Calculations on Mn on Ga's site next to Sc on Ga's site in wurtzite GaN in P63mc (charge +2, spin 1, about Cs symmetry, nucleus: Ga with 4 N at 1.92 to 2.04 Å, 3.2 Å from the atom with the most spin, mean of 2 alike) with HSE06 yield a ⁶⁹Ga quadrupole coupling constant of 28.6 MHz, a nuclear quadrupole coupling asymmetry η of 0.17, a Voronoi atomic spin population ρ of 0.008 electrons, a s-projected spin magnetization within the atom's PAW sphere of 0.003 electrons and a spin-up minus spin-down p occupation in the atom's PAW sphere of 0.006 electrons.